Simulation summary

According to HSE06, the Ni5Fe(110) surface in P4/mmm, No. 123 (10.4 Å thick film) (remark: doubtful: the run may have ended in a false, metastable or unconverged electronic or spin state) has a WF of 4.3 eV.
At the HISS level, an atomically thin sheet of NpSeO5 in P21/m, No. 11 (thickness 1 layer) shows a total magnetic moment per atom of 0.1 Bohr magnetons per atom.
At the rev-vdW-DF2 level, the point defect Al_Si in PdHf2Si2 in Immm, No. 71 (site fraction 1/16) (remark: doubtful: it includes the strain energy of another functional's geometry) shows an energy of substitution of 0.9 eV.
According to BEEF-vdW, the point defect P_Se (next to 1 Ag, 2 Al and 1 Sn) in SnAlAgSe4 in Imma, No. 74 (site fraction 1/16) has an energy of substitution of 1.6 eV.
At the PBEsol level, the (110) surface of ZrNb3C2N2 in P4/mmm (8.9 Å film) (remark: doubtful) shows a D(E) averaged from about 0.2 eV below to about 0.2 eV above E_F of 0.421 states/eV per atom.
According to GAM, In5GaP2As4 in P3m1 has a computed E_LUMO − E_HOMO of 0.000 eV.
At the PBEsol+DMFT level, the CoIr(10-11) surface in P-3m1, No. 164 (4.4 Å thick film) shows a computed band gap of 0.0 eV.
At the rMS-RPBEl level, Na substituting for Ni in NiSi2 in Fm-3m (1 in 8) shows a D(E) averaged from about 0.4 eV below to about 0.4 eV above E_F of 0.269 states/eV per atom.
At the PBEsol level, a film, in (001) orientation, of NiSi (nickel monosilicide) (about 8 Å thick, with cobalt in place of the outermost nickel) shows a WF of 4.6 eV.
According to HSE06, a film, in (001) orientation, of PbBa4At4 (thickness t ≈ 11 Å (ordered-cell indices)) has a computed min. direct gap of 0.812 eV.
According to r²SCAN, the Cu7Ag(100) surface in I4/mmm, No. 139 (9.1 Å thick film) has a mean nearest-neighbour distance of 2.491 Å, an extent of the slab's atomic coordinates along the surface normal of 7.654 Å and a minimum interatomic distance of 2.427 Å.
According to PET-MAD-S 1.6 (machine-learned potential), C substituting for N (site 1 of 3) in YScN2 in C2 (1 in 24) has an energy of substitution of 3.7 eV.